Simulation summary

Formula, Case, Functional, Remark, Result
SiH2(NMe2)2 adsorbed on bare Ir(111), "coverage 0.98 per nm², intact", rev-vdW-DF2, "the same calculation in r2SCAN+rVV10 missed its lab check; at best metastable, as a reacted form is lower in r2SCAN+rVV10", E_ads (negative for stable adsorption) -1.04 eV
Al(C2H5)2(acac) adsorbed on Al-terminated RuAl(100), acac: acetylacetonate, rev-vdW-DF2, this method missed its lab check, "adsorption energy (negative values indicate binding) -2.72 eV; formation energy relative to Al(s), CH₄(g), H₂O(g) and H₂(g) 3.52 eV"
"HNMe2 adsorbed on aminated monoclinic HfO2(001), with 3.8 bridging NH2 and 3.8 bridging OH per nm²", "coverage 0.95 per nm², intact", r2SCAN+rVV10, "not checked against measurements; the surface is metastable, as it has a lower form", E_ads (negative for stable adsorption) -0.89 eV
"SiH(NMe2)3 adsorbed on fluorinated α-Al2O3(0001), with 15.3 bridging F per nm²", "coverage 0.73 per nm², intact", RPBE-D3//r2SCAN+rVV10, not checked against measurements, E_ads (negative for stable adsorption) -0.50 eV
SiCl₃OCH₃(ads) on TaSi₂(101̄2) with Si termination, -, RPBE//rev-vdW-DF2, the same calculation in rev-vdW-DF2 missed its lab check, "adsorption energy (negative values indicate binding) 0.26 eV; formation energy referenced to gas-phase CH₄, H₂O, SiH₄, HCl and H₂ -1.30 eV"
Hf(NMe2)4 adsorbed on bare β-Mo2N(001), "coverage 0.69 per nm², intact", vdW-DF2, "the same calculation in r2SCAN+rVV10 missed its lab check; the surface is metastable, as it has a lower form", E_ads (negative for stable adsorption) -2.45 eV
SiH2(NMe2)2 adsorbed on α-cristobalite SiO2(101) with 2.4 OSiMe3 and 2.4 OH per nm², "coverage 0.61 per nm², intact", HSE06-D3//r2SCAN+rVV10, "not checked against measurements; distant slab atoms move, so it may depend on the cell's size; one of several forms of this termination", E_ads (negative for stable adsorption) -0.68 eV
"Si(OEt)4 adsorbed on 4H-SiC(0001), with one H on each top Si atom", "coverage 0.64 per nm², intact", rev-vdW-DF2//r2SCAN+rVV10, not checked against measurements, E_ads (negative for stable adsorption) -0.54 eV
"AlMe2Cl adsorbed on Si(111), with one OH on each top Si atom", "coverage 0.87 per nm², intact", r2SCAN+rVV10, "not checked against measurements; an idealized termination; counts from the monomer, though the vapour can be largely dimers", E_ads (negative for stable adsorption) -1.57 eV
"SiHMe3 adsorbed on hydroxylated monoclinic ZrO2(-111), with 4.5 bridging OH per nm²", "coverage 0.75 per nm², intact", ωB97M-V//r2SCAN+rVV10, not checked against measurements, E_ads (negative for stable adsorption) -0.75 eV
Si₃H₈(ads) on IrSi(011) (b < a < c setting) with outermost Si layer, -, rev-vdW-DF2, "this method missed its lab check; some starts fell apart, so it may be short-lived", "adsorption energy (negative values indicate binding) -0.59 eV; E_f (vs. SiH₄(g), H₂(g)) -0.44 eV"
"H₂(ads) on β-Si₃N₄(0001), surface termination 6.0 OH/nm² + 6.0 NH/nm²", "coverage 0.67 per nm², intact", HSE06-D3//r2SCAN+rVV10, "not checked against measurements; the surface is metastable, as it has a lower form", E_ads (negative for stable adsorption) -0.09 eV
N₂_ad on N-term. ε-TaN(101̄1), -, r2SCAN+rVV10//rev-vdW-DF2, the same calculation in rev-vdW-DF2 missed its lab check, "adsorption energy (negative values indicate binding) -2.04 eV; E_f (vs. NH₃(g), H₂(g)) -0.05 eV"
"SiH₃I(ads) on HfSi(210) (Si-term., b < c < a)", -, r2SCAN+rVV10//rev-vdW-DF2, "the same calculation in rev-vdW-DF2 missed its lab check; some starts fell apart, so it may be short-lived", "adsorption energy (negative values indicate binding) -2.05 eV; formation energy (gas-phase references: SiH₄, HI, H₂) -2.75 eV"
TiCl₄ adsorbate on a bare α-MoO₃(010) slab, "coverage 0.77 per nm², intact", HSE06-D3//r2SCAN+rVV10, not checked against measurements, E_ads (negative for stable adsorption) -0.49 eV
benzaldehyde adsorbed on bare Mo(110), "coverage 0.89 per nm², intact", vdW-DF2, the same calculation in r2SCAN+rVV10 missed its lab check, E_ads (negative for stable adsorption) -2.08 eV